DFT results

| formula | symmetry | case | functional | remark | surface energy [J/m²] |
|---|---|---|---|---|---|
| PbS2 | I4/mcm | (001) surface | r²SCAN+rVV10 | - | 0.48 |
| (110) OsGe2 surface | C2/m | - | r²SCAN+rVV10 | - | 1.69 |
| (210) Pd3LaSe4 surface | Pm-3n | - | r²SCAN+rVV10 | - | 0.96 |
| (001) Pd8P surface | P4/nmm | alt. termination | r2SCAN meta-GGA | - | 1.58 |
| (111) InTeBr surface | P2_1/c | - | r²SCAN+rVV10 | - | 0.24 |
| AcH3 | Fm-3m | (331) surface | r²SCAN+rVV10 | perhaps lowered by a distortion | 0.92 |
| (0001) ZnPt2Cs surface | P6_3/mmc | alt. termination | GGA-PBE | - | 0.47 |
| (001) Al2Ir2La surface | P4/nmm | alt. termination | r2SCAN meta-GGA | - | 1.66 |
| (111) CrB-type PtTh surface | - | - | r²SCAN+rVV10 | - | 1.39 |
| (0001) RuRe3ZrCe surface | P-3m1 | - | GGA-PBE | - | 1.72 |
| (201) PtIrGe surface | Pnma | - | r2SCAN meta-GGA | - | 1.76 |
| (10-10) Ir3Ni2Y surface | P6/mmm | NM calculation | r2SCAN meta-GGA | - | 2.37 |
| (130) BaSb2 surface | Cmcm | - | GGA-PBE | perhaps lowered by a distortion | 0.26 |
| (101) CsNO2 surface | P2_1/c | - | r²SCAN+rVV10 | - | 0.26 |
| (0001) Pa3CsAs4 surface | R-3m | alt. termination | GGA-PBE | - | 0.61 |
| (0001) Bi2Pb3Au12Ca surface | P3m1 | alt. termination | r2SCAN meta-GGA | - | 0.66 |